Calculated properties

r²SCAN predicts that YRu2P2 (No. 139) has a softest optical mode frequency at q = 0 (negative if unstable) of 96.02 1/cm.

TM gives ScAlN2 (No. 160) a formation energy per atom of -1.4 eV per atom.

DD-r2SCANH predicts that CaMg5P4 (No. 164) ((0001) biaxial strain, ε∥ = +2.4%, ε⊥ = 0) has a calculated electronic band gap of 2.2 eV.

WC predicts that gallium(III) nitride (GaN) (biaxial ε∥ = +3%, (10-10) plane) has an energy relative to the unstrained structure of 23.71 meV atom⁻¹ and a mean in-plane stress σ∥ (positive = tensile) of 10.49 GPa.